Computed values

| formula | space group | case | expt. | method | remark | result |
|---|---|---|---|---|---|---|
| Co2 La1 P1 Si1 | I4mm | - | - | GGA-PBEsol | - | bulk modulus 128 GPa |
| Ta2Te3 | - | S substituting for Te (site 1 of 3) in a sheet, 1 in 18 | - | GGA-PBEsol | - | DOS near EF (about ±0.4 eV) 0.370 states/eV per atom |
| Pb2SnS3 | - | (100) film, about 8 Å thick ({110} on the underlying cubic axes), with Hg for the outermost Pb | - | rVV10 | - | VBM depth below vacuum 5.22 eV |
| Co1 O6 Se1 Sr1(11-20) slab | P312 | film thickness 9.7 Å | - | r²SCAN+rVV10 | - | magnetization M 0.22 Bohr magnetons per atom |
| Ni2 Sn1 Y2 | - | film with its surfaces parallel to the (100) planes, thickness t ≈ 7 Å (ordered-cell indices), Ir substitution at the outermost Ni sites | - | BEEF-vdW | doubtful | DOS near EF (about ±0.2 eV) 0.703 states/eV per atom |
| Al1 Ga4 N1 P4 | P1 | - | - | MACE-MPA-0+D3(BJ) (machine-learned potential) | - | formation energy -0.45 eV per atom |
| Bi3 Se3 Te1 | P21/m | - | - | GGA-PBEsol | - | lowest zone-centre optic mode frequency (negative when imaginary) 18.90 1/cm |
| orthorhombic KCNS(010) slab | - | film thickness 6.6 Å | - | GGA-PBEsol | - | average nearest-neighbor distance 1.685 Å; slab thickness between the outermost nuclei 5.536 Å; closest atom–atom distance 1.185 Å |
| Fe2 Si2 U1 | I4/mmm | - | - | GGA-PBEsol | - | volume 13.9 Å³/atom |
| AuCr4GaS8 | F-43m | Zn substituting for Au, 1 in 4 | - | HSEsol | not the ground state | net spin magnetic moment per cell 47.25 μ_B; maximum spin magnetic moment on a single atom 2.902 μ_B |
| Te2 Ti1 | P63mc | atomically thin sheet, 1L | - | MACE-MPA-0 (machine-learned potential) | doubtful: it includes the strain energy of another functional's geometry | formation energy -0.71 eV per atom |
| RhPt2Cu8 | C2/m | (001) surface, 11.1 Å film | - | MACE-MPA-0 (machine-learned potential) | - | specific surface energy 1.72 J/m^2 |
| Co1 La1 Si3 | I4mm | Sr atom occupying a La lattice site, on 1 of 5 sublattice sites | - | GGA-PBEsol | - | DOS near EF (about ±0.4 eV) 0.353 states/eV per atom |
| B1 Ba1 Rh1 | P4/nmm | - | - | PET-OMat-S (machine-learned potential) | - | c11 128.6 GPa; c12 30.24 GPa; c13 -0.45 GPa; c33 -0.39 GPa; c44 0.30 GPa |
| Ga2 In4 Sr3(010) slab | C2/m | film thickness 7.3 Å | - | GGA-PBEsol | - | WF 3.55 eV |
| Al4 Ca2 Cu1 Pt1 | Pm | - | - | PET-OMat-S (machine-learned potential) | - | volume 19.7 Å³/atom |
| C1 Hf6 N1 | P-31c | neutral C interstitial, 32-atom cell, μi = μi(pure element) | - | HSE | doubtful: it includes the strain energy of another functional's geometry | formation energy -1.51 eV |
| ordered GaAs0.625Sb0.375 | Pmm2 | - | - | HSE | - | theoretical largest energy gap near the Fermi level 0.669 eV; theoretical HOMO-LUMO gap 0.669 eV |
| N1 O3 Sc3(010) slab | P21/m | film thickness 6.3 Å | - | r²SCAN | - | VBM depth below vacuum 5.00 eV |
| Hf8 Si1 | I4/mmm | vanadium atom occupying a Hf lattice site (next to 10 Hf and 2 Si), on 1 of 24 sublattice sites | - | GGA-PBEsol | - | ΔE_sub 0.70 eV |
| Co3 Ni2 Pd1 | P3m1 | - | - | MACE-MPA-0 (machine-learned potential) | - | lowest zone-centre optic mode frequency (negative when imaginary) 72.93 1/cm |
| SrMn2F6 | C2/m | (010) surface, 8.1 Å film | - | GGA-PBEsol | not the ground state | conduction band minimum below the vacuum level 2.38 eV |
| Cu1 Ta1 Zn2(110) slab | P4mm | film thickness 5.9 Å | - | HISS+SOC | - | WF 4.35 eV |
| NaFeP | P4/nmm | (101) surface, 9.8 Å film | - | WC | doubtful: it includes the strain energy of another functional's geometry | specific surface energy 1.62 J/m^2 |
| zinc-blende HgSe | - | - | a = 6.09 Å (cubic) | r²SCAN | - | lattice parameter along the a axis 6.192 Å |
| Pt(0001) slab | P63/mmc | film thickness 11.5 Å | Pt (Fm-3m): mean surface energy 2.28 J/m² (solid at melting point) | TM | doubtful: it includes the strain energy of another functional's geometry | specific surface energy 1.91 J/m^2 |
| Br6 Ge1 Rb1 Sc1 | P312 | Cd atom occupying a Sc lattice site, on 1 of 6 sublattice sites | - | r²SCAN+D3(BJ) | - | net spin magnetic moment per cell 1 μ_B; maximum spin magnetic moment on a single atom 0.070 μ_B |
| Au1 Ga1 Mg2 Se4 | I-42m | - | - | GGA-PBEsol | - | volume 25.2 Å³/atom |
| Ca4RhAg3 | R-3m | neutral Ca interstitial, 32-atom cell, from the pure elements | - | r²SCAN | doubtful | formation energy 2.38 eV |
| Au1 Ga2 Sc3 | P4/mmm | - | - | GGA-PBEsol | - | Hill-averaged shear modulus GH 41.03 GPa; aggregate Young's modulus Y (VRH) 107.5 GPa; c11 125.2 GPa; c12 81.22 GPa; c13 78.70 GPa; c33 119.8 GPa |
| B1 Pt2 | P63/mmc | - | - | r²SCAN | - | lattice parameter along the a axis 2.927 Å; c-axis length 10.34 Å |
| Hf2 Ni1 Ta1(110) slab | P4/mmm | film thickness 6.6 Å | - | r²SCAN | - | DOS near EF (about ±0.2 eV) 0.899 states/eV per atom |